formula & space group & case & theory & formation energy [eV/atom] \\
\hline
Ta₃Ag & No. 123 & - & DFT-LDA & 0.2 \\
PbAt₂ & - & nanosheet & rev-vdW-DF2 & -0.6 \\
Cu₂TlInSe₄ & No. 82 & 1/1 superlattice & r2SCAN meta-GGA & -0.4 \\
Ti₃GeN & No. 63 & - & DFT (PBEsol) & -1.3 \\